First-principles data

crystal, symmetry, system, theory, result
BaSr4Ca, Amm2, -, r2SCAN, density of states within about 0.4 eV of the Fermi level 1.499 states/eV per atom; shear modulus (Hill average) 5.92 GPa; Young's modulus (Hill average) 15.17 GPa; highest zone-centre vibration of the computed cell 105.9 cm⁻¹; energy of mixing from Ba5Ca and Sr5Ca in the P-62m structure 4.692 meV/atom; Poisson's ratio (Hill average) 0.280
Hf3GaN, Cmcm, "neutral Hf self-interstitial (Hf_i), 30-atom host supercell", r²SCAN+SOC, density of states within about 0.4 eV of the Fermi level 0.456 states/eV per atom